{"compound": "Mg2Zn", "space_group": "I4/mcm, no. 140", "method": "r²SCAN", "remark": "metallic, and in good metals electrons carry most of the heat", "Pugh's ratio B/G": 3.35, "longitudinal speed of sound [km/s]": 4.70, "shear wave velocity [km/s]": 2.17, "Debye sound velocity vD [km/s]": 2.45, "Debye temperature [K]": 271, "κ_min [W/m·K]": 0.70}